DFT results

| Formula | Symmetry | Case | Method | Remark | Result |
|---|---|---|---|---|---|
| t-HfO2 | - | under biaxial strain of +3% in the (001) plane | PET-MAD-S 1.6 (machine-learned potential) | - | E_strain 36.32 meV/atom; average of the two in-plane principal stresses (tension taken as positive) 16.75 GPa |
| rock-salt CaS | - | +2% axial strain along [001] at fixed cross-section | WC | doubtful: it includes the strain energy of another functional's geometry | E_strain 7.551 meV/atom |
| wurtzite CdSe | P63mc | under biaxial strain of +1.6% in the (0001) plane | PET-MAD-S 1.6 (machine-learned potential) | - | E_strain 3.540 meV/atom; average of the two in-plane principal stresses (tension taken as positive) 1.214 GPa |
| trigonal Se | P3221 | under biaxial strain of +0.5% in the (0001) plane | PBE+D3(BJ) | doubtful: it relaxed to a cell whose proportions differ from the given one's by over 8% | E_strain 0.069 meV/atom; average of the two in-plane principal stresses (tension taken as positive) 0.150 GPa |
| rutile TiO2 | P42/mnm | +4.5% uniaxial strain along [110] | GFN1-xTB (tight binding) | - | E_strain 12.39 meV/atom; uniaxial stress (tension positive) 9.090 GPa |
| Pb3ZrTi2O9 | Pm | applied [100]–[010] shear of +3% | DFT-PBEsol | - | E_strain 1.764 meV/atom; shear component of the stress tensor 1.638 GPa |
| In2AsSb | P3m1 | +2% biaxial strain in the (0001) plane | DFT-PBE | - | E_strain 7.067 meV/atom; average of the two in-plane principal stresses (tension taken as positive) 1.659 GPa |
| Si2GeO6 | C2 | -3% biaxial strain in the (001) plane, other dimensions held | DFT-PBEsol | - | E_strain 7.344 meV/atom; average of the two in-plane principal stresses (tension taken as positive) -2.865 GPa |
| ZrMoCN | P-3m1 | +1.5% biaxial strain in the (0001) plane | PET-MAD-S 1.6 (machine-learned potential) | - | E_strain 6.513 meV/atom; average of the two in-plane principal stresses (tension taken as positive) 6.060 GPa |
| S | P3221 | -3% strain applied along the [1-100] axis | PBE+D3(BJ) | - | E_strain 0.931 meV/atom; uniaxial stress (tension positive) -0.274 GPa |
| β-quartz SiO2 | - | applied [1-100]–[11-20] shear of +2.25% | DFT-PBEsol | - | E_strain 1.201 meV/atom; shear component of the stress tensor 1.242 GPa |
| Sn2CGe | R3m | under biaxial strain of -1.5% in the (10-10) plane | SevenNet-0 (machine-learned potential) | - | E_strain 2.702 meV/atom; average of the two in-plane principal stresses (tension taken as positive) -1.385 GPa |
| Ta3NbSe16I2 | F222 | +2% uniaxial strain along [001], other dimensions held | PET-OMat-S+D3(BJ) (machine-learned potential) | - | E_strain 1.693 meV/atom; uniaxial stress (tension positive) 1.002 GPa |
| SnO2 | P63mc | under biaxial strain of +4.5% in the (0001) plane | DFT (LDA) | - | E_strain 50.04 meV/atom; average of the two in-plane principal stresses (tension taken as positive) 13.34 GPa |
| Ga6P2AsSb3 | Pm | under biaxial strain of -2.4% in the (001) plane | PW91 | - | E_strain 12.45 meV/atom; average of the two in-plane principal stresses (tension taken as positive) -3.355 GPa |
| Ge2SSe3 | C2 | under biaxial strain of -2.4% in the (001) plane | SevenNet-0 (machine-learned potential) | - | E_strain 2.916 meV/atom; average of the two in-plane principal stresses (tension taken as positive) -0.701 GPa |
| MoS2 | - | 2D sheet, in-plane uniaxial ε = -1.6%, ⊥ shortest lattice translation | PET-OMAD-S (machine-learned potential) | - | E_strain 2.993 meV/atom; 2D uniaxial stress σ (positive in tension) -1.980 N/m |
| hexagonal WSi2 | P6222 | under biaxial strain of -1.5% in the (0001) plane | DFT-r2SCAN | - | E_strain 9.092 meV/atom; average of the two in-plane principal stresses (tension taken as positive) -7.530 GPa |
| InSe | - | 2D sheet, -0.5% in-plane biaxial strain | AM05 | - | E_strain 0.366 meV/atom; mean normal membrane stress (tension positive) -0.340 N/m |
| WS2 | - | 2D sheet, in-plane uniaxial ε = +2%, ⊥ shortest lattice translation, other dimensions kept constant | Stillinger-Weber (force field) | - | E_strain 4.429 meV/atom; 2D uniaxial stress σ (positive in tension) 2.473 N/m |
| CoNiAl2 | P21 | -2% uniaxial strain along [100] | PET-OMat-S (machine-learned potential) | - | E_strain 3.333 meV/atom; uniaxial stress (tension positive) -4.387 GPa |
| GeSi3O8 | C2 | -3% uniaxial strain along [001] | DFT-PBEsol | - | E_strain 2.282 meV/atom; uniaxial stress (tension positive) -1.209 GPa |
| Ge3Si | P3m1 | -1% strain applied along the [0001] axis | Tersoff (force field) | - | E_strain 1.101 meV/atom; uniaxial stress (tension positive) -1.612 GPa |
| Li2NbBiO6 | R3 | (0001) in-plane biaxial strain of -3%, no out-of-plane cell relaxation | SevenNet-0 (machine-learned potential) | - | E_strain 15.03 meV/atom; average of the two in-plane principal stresses (tension taken as positive) -6.785 GPa |